Calculated properties

r2SCAN meta-GGA run on Lu1 Nb1 O6 Sr2 (C2/m, No. 12) finished: ⟨d_NN⟩ (Nb site, 6-fold coordination) = 1.994 Å
r2SCAN+D3(BJ) run on NbCdI4 (C2/m) (remark: doubtful: the cells may be in different spin or electronic states, so their differences needn't come from the stated change) finished: ⟨d_NN⟩ (Nb site, 6-fold coordination) = 2.844 Å